Simulation summary

compound & space group & system & method & remark & result \\
\hline
1T-S2Ta & - & - & SCAN & - & density of states N(E) averaged over approximately EF ± 0.2 eV 0.507 states/eV per atom; avg. Fermi velocity vF 5.296 10⁵ m/s \\
Co3Cu2 & #12 & - & PBEsol & - & density of states N(E) averaged over approximately EF ± 0.2 eV 1.048 states/eV per atom; DOS spin polarization near EF -68.72 %; highest spin magnetic moment among all atomic sites 1.570 μ_B \\
AgAl3 (100) surface & #12 & film thickness 14.3 Å & PBEsol & doubtful: the k-mesh, or the interpolation on it, may be too coarse & density of states N(E) averaged over approximately EF ± 0.2 eV 0.405 states/eV per atom \\
L10 AgAu (110) surface & - & film thickness 4.1 Å & PBEsol & - & density of states N(E) averaged over approximately EF ± 0.2 eV 0.327 states/eV per atom \\
ordered W0.8Mo0.2 (0001) surface & #166 & film thickness 4.6 Å & PW91 & doubtful & density of states N(E) averaged over approximately EF ± 0.2 eV 0.714 states/eV per atom \\
fcc Ti (001) surface & - & film thickness 12.3 Å & PBEsol & - & density of states N(E) averaged over approximately EF ± 0.2 eV 2.085 states/eV per atom \\
epsilon-H2Hf (100) surface & #139 & film thickness 3.5 Å & LDA (VWN) & - & density of states N(E) averaged over approximately EF ± 0.2 eV 0.520 states/eV per atom \\
HfCoGa & P-62m & (10-10) surface, 11.9 Å film & PBEsol & - & density of states N(E) averaged over approximately EF ± 0.2 eV 0.737 states/eV per atom \\
CHfN2Ti2 (010) surface & #44 & film thickness 4.3 Å & PBEsol & - & density of states N(E) averaged over approximately EF ± 0.2 eV 0.464 states/eV per atom \\
TiGeSi & C2/c & (001) surface, 4.4 Å film & PBEsol & - & density of states N(E) averaged over approximately EF ± 0.2 eV 0.757 states/eV per atom \\
Cd2Th & - & film, in (11-20) orientation,, approximately 8 Å thick, with La on the outermost Th sites & r2SCAN & doubtful & density of states N(E) averaged over approximately EF ± 0.2 eV 0.837 states/eV per atom \\
rock-salt AsLa (110) surface & #225 & film thickness 19.7 Å & PW91 & - & density of states N(E) averaged over approximately EF ± 0.2 eV 0.217 states/eV per atom \\
FeNi2 (110) surface & #139 & film thickness 8.9 Å & LDA & - & density of states N(E) averaged over approximately EF ± 0.2 eV 1.025 states/eV per atom; highest spin magnetic moment among all atomic sites 2.949 μ_B \\
MnCoPdNi & Pmm2 & - & revPBE & - & density of states N(E) averaged over approximately EF ± 0.2 eV 0.709 states/eV per atom; avg. Fermi velocity vF 3.149 10⁵ m/s; DOS spin polarization near EF -49.81 %; highest spin magnetic moment among all atomic sites 3.530 μ_B \\
AgAlNi (110) surface & #107 & film thickness 10.6 Å & optB88-vdW & - & density of states N(E) averaged over approximately EF ± 0.2 eV 0.523 states/eV per atom \\
NbSe4V (001) surface & #14 & film thickness 8.6 Å & PBEsol & - & density of states N(E) averaged over approximately EF ± 0.2 eV 0.462 states/eV per atom; DOS spin polarization near EF -0.92 %; highest spin magnetic moment among all atomic sites 0.170 μ_B \\
Cu2La (11-20) surface & #191 & film thickness 8.5 Å & PBE+D4 & - & density of states N(E) averaged over approximately EF ± 0.2 eV 0.827 states/eV per atom \\
CCl4OSc4 & #10 & free-standing 2D crystal, 2L & PBE+D3(BJ) & - & density of states N(E) averaged over approximately EF ± 0.2 eV 0.308 states/eV per atom \\
AsHgK2 (10-10) surface & #194 & film thickness 13.5 Å & PBEsol & doubtful & density of states N(E) averaged over approximately EF ± 0.2 eV 0.221 states/eV per atom \\
NbSSe & #160 & free-standing 2D crystal, 4L & LDA & - & density of states N(E) averaged over approximately EF ± 0.2 eV 0.894 states/eV per atom \\
PdPtSi2 (100) surface & #31 & film thickness 7.2 Å & r2SCAN & - & density of states N(E) averaged over approximately EF ± 0.2 eV 0.380 states/eV per atom \\
AlFe2V (110) surface & #225 & film thickness 8.0 Å & RPBE & doubtful & density of states N(E) averaged over approximately EF ± 0.2 eV 0.965 states/eV per atom \\
BiInMnTe4 & #160 & free-standing 2D crystal, 2L & LDA & - & density of states N(E) averaged over approximately EF ± 0.2 eV 0.335 states/eV per atom; DOS spin polarization near EF 22.34 %; highest spin magnetic moment among all atomic sites 4.517 μ_B \\
HfZrCN & R3m & (11-20) surface, 6.5 Å film & vdW-DF & doubtful & density of states N(E) averaged over approximately EF ± 0.2 eV 0.500 states/eV per atom \\
L12 Cu3Pt (111) surface & - & film thickness 8.6 Å & LDA & - & density of states N(E) averaged over approximately EF ± 0.2 eV 0.353 states/eV per atom \\
ordered PtGe0.5Si0.5 (100) surface & #51 & film thickness 7.3 Å & PBEsol & - & density of states N(E) averaged over approximately EF ± 0.2 eV 0.269 states/eV per atom \\
theta-NTa (11-20) surface & - & film thickness 8.8 Å & r2SCAN & - & density of states N(E) averaged over approximately EF ± 0.2 eV 0.483 states/eV per atom \\
IrNi3 & #166 & - & PBE & - & density of states N(E) averaged over approximately EF ± 0.2 eV 1.744 states/eV per atom; avg. Fermi velocity vF 2.360 10⁵ m/s; DOS spin polarization near EF -42.85 %; highest spin magnetic moment among all atomic sites 0.718 μ_B \\
S4Ta2Zn & #164 & - & LDA & doubtful & density of states N(E) averaged over approximately EF ± 0.2 eV 0.168 states/eV per atom \\
Ni3Pt2 (001) surface & #12 & film thickness 8.4 Å & vdW-DF-cx & - & density of states N(E) averaged over approximately EF ± 0.2 eV 1.709 states/eV per atom; DOS spin polarization near EF -67.10 %; highest spin magnetic moment among all atomic sites 0.829 μ_B \\
Ge3C & P3m1 & - & revPBE+D3(BJ) & - & density of states N(E) averaged over approximately EF ± 0.2 eV 0.190 states/eV per atom \\
CN2Ti3 (10-10) surface & #164 & film thickness 7.9 Å & PBE & - & density of states N(E) averaged over approximately EF ± 0.2 eV 0.414 states/eV per atom \\